Simulation summary

An O atom (bonded to 2 In and 1 Ga; 3.05 Å from the defect) at an O vacancy holding one H (charge +1; as H on metal; the missing O was bonded to 2 In and 1 Ga; nearest metals In at 1.9 Å, In at 2.1 Å, Ga at 2.7 Å, Ga at 3.1 Å and Ga at 3.4 Å) in amorphous In-Ga-Zn-O (In:Ga:Zn = 3:2:1) was studied in r²SCAN (remark: not checked against measurements; a learned potential made the glass; without the cell's charged background, about 0.2 eV higher per unit of positive charge; with the core hole its sign may differ), where its O 1s XPS binding energy shift (initial-state approximation) referenced to the mean of all O sites in the defect-free film equals 0.02 eV and its O 1s binding energy shift in the initial-state approximation, relative to the same atom without the defect equals 0.06 eV. Within LAK on r²SCAN geometries, an In atom (bonded to 6 O; 3.77 Å from the defect) at an O vacancy (charge +2; the missing O was bonded to 2 In and 1 Ga; nearest metals Ga at 1.9 Å, In at 2.5 Å, In at 2.8 Å, In at 3.2 Å and In at 3.6 Å) in amorphous In-Ga oxide (In:Ga = 2:1) (remark: such values missed their lab check, which had only other elements; a learned potential made the glass; includes a lasting rearrangement of the glass) is found to have a ¹¹⁵In C_Q of -323 MHz. an isolated Mg atom on H–Si(111) with one H bonded to every outermost Si atom was studied in r²SCAN+rVV10, where its nearest-neighbor H distance at the saddle point of the minimum-barrier hop equals 3.21 Å, its adatom z coordinate at the saddle point of the easiest hop, with the clean surface's topmost atom at z = 0 equals 2.61 Å, its net Bader charge at the saddle point of the lowest-energy hopping path equals 0.06 e and its magnitude of the Hirshfeld atomic spin population N↑ − N↓ of the adatom at the easiest hop's saddle point equals 0.00 Bohr magnetons. Within r²SCAN, an added Sb atom in a-Ti$_{42}$Si$_{8}$N$_{50}$ (largest-void insertion with ionic relaxation, mean of the per-site values) (remark: a learned potential made the glass) is found to have a Bader charge of Sb at its equilibrium site of -0.55 e, a QTAIM atomic volume of Sb at the equilibrium position of 29.8 Å³, an on-site magnetic moment of antimony in its relaxed configuration of 0 Bohr magnetons and a nearest-neighbor distance of Sb in the relaxed structure of 2.45 Å. Within RPBE//r²SCAN+rVV10, the removal of one surface atom as H2O(g) on rearranged form of hydroxylated hexagonal La2O3(0001), with OH, after adsorbing 6.7 HF per nm² (1.20 nm² cell) (remark: not checked against measurements; a rebuilt layer, which a real surface needn't reach; an upper bound) is found to have an energy of removal at the most favourable site found, using surface ligands where any are needed of 0.54 eV. An O atom (neighbours Ga at 1.85 Å (which has 4 O), Zn at 1.93 Å (4 O), Zn at 1.96 Å (4 O); 3.1 Å from the defect) at an O vacancy (charge 0; the missing O was bonded to 4 Zn; nearest metals Zn at 1.6 Å, Zn at 1.7 Å, Zn at 1.9 Å, Zn at 2.4 Å and Zn at 3.1 Å) in amorphous gallium zinc oxide with an atomic Ga:Zn ratio of 1:5 was studied in LAK with a full core hole on r²SCAN geometries (remark: such values missed their lab check; a learned potential made the glass), where its O K-edge XANES onset shift (same atom, with defect minus without) equals -0.14 eV and its O K-edge XANES centroid shift (same atom, with defect minus without) equals 0.23 eV. Within rev-vdW-DF2//r²SCAN+rVV10, the reaction CoCp(CO)2 → Co(C5H5)(CO)* + CO* (dissociative adsorption) on unpassivated Ti(0001) surface (cell cross-section 1.19 nm² parallel to the surface) (remark: not checked against measurements; its electronic state is in doubt; r2SCAN+rVV10's magnetism here may be an artefact) is found to have an E(product) − E(separated reactants) of -6.91 eV and an energy of the product at the best site found, relative to the separated reactants of -7.54 eV. An O atom (bonded to 1 In, 1 Ga and 1 Zn; 3.79 Å from the defect) at an O vacancy with one H 4.1 Å away (charge +1; as H on metal; the missing O was bonded to 2 Ga and 1 Zn; the metals nearest to the vacant site are Zn at 2.0 Å, Ga at 2.5 Å, Ga at 3.3 Å, In at 3.6 Å and In at 3.7 Å) in amorphous InGaZnO$_{4}$ with a low mass density of 4.75 g cm⁻³ was studied in r²SCAN (remark: not checked against measurements; a learned potential made the glass; includes a lasting rearrangement of the glass; without the cell's charged background, about 0.2 eV higher per unit of positive charge; with the core hole its sign may differ), where its O 1s XPS binding energy shift (initial-state approximation) referenced to the mean of all O sites in the defect-free film equals -0.40 eV and its O 1s binding energy shift in the initial-state approximation, relative to the same atom without the defect equals -0.31 eV. Within r²SCAN, TiAl (P4/mmm) (L1_0, shear on (111) along [1$\bar{1}$0] with the remaining stress components relaxed to zero) (remark: run without spin, though a magnetic state lies lower at the highest stress) is found to have an elastic strain energy per atom at a shear strain of 1.4% of 0.6 meV atom⁻¹, an elastic strain energy per atom at a shear strain of 3.5% of 3.7 meV atom⁻¹, an elastic strain energy per atom at a shear strain of 7% of 13.9 meV atom⁻¹, an elastic strain energy per atom at a shear strain of 10.5% of 30.4 meV atom⁻¹, an elastic strain energy per atom at a shear strain of 14% of 52.8 meV atom⁻¹ and an elastic strain energy per atom at a shear strain of 17.5% of 79.9 meV atom⁻¹. Within HSE06, an indium substitutional on gallium paired with a manganese substitutional on gallium in hexagonal GaN (0 charge state, spin-2, near-Cs symmetry) is found to have a combined contribution of all gallium atoms to the net spin magnetisation of 0.10 electrons, a combined contribution of all indium atoms to the net spin magnetisation of 0.00 electrons, a combined contribution of all manganese atoms to the net spin magnetisation of 3.80 electrons and a combined contribution of all nitrogen atoms to the net spin magnetisation of 0.10 electrons. a 5-atom Rh cluster on hydroxylated monoclinic HfO2(-111), with 2.3 terminal OH and 2.3 bridging OH per nm² (lowest form found, unreacted with the surface) was studied in rev-vdW-DF2 (remark: the same calculation in r2SCAN+rVV10 missed its lab check), where its energy per metal atom referenced to the bulk phase of the metal equals 2.15 eV and its average binding energy per atom of the supported cluster, free-atom reference (positive = bound) equals 3.96 eV. A niobium substitutional on magnesium in MgAl$_{2}$O$_{4}$ spinel (dopant-favourable growth limit, (Δμ_Nb, Δμ_Mg) = (-0.27, -2.07) eV with respect to the elements) was studied in r²SCAN with HSE06 band edges (remark: not checked against measurements), where its formation energy (charge +2, Fermi level at VBM) equals -5.60 eV, its formation energy (charge +1, Fermi level at VBM) equals -1.71 eV, its formation energy (charge 0, Fermi level at VBM) equals 4.46 eV, its formation energy (charge -1, Fermi level at VBM) equals 11.63 eV, its formation energy (charge -2, Fermi level at VBM) equals 18.79 eV and its defect formation enthalpy with the Fermi energy at midgap equals 1.58 eV.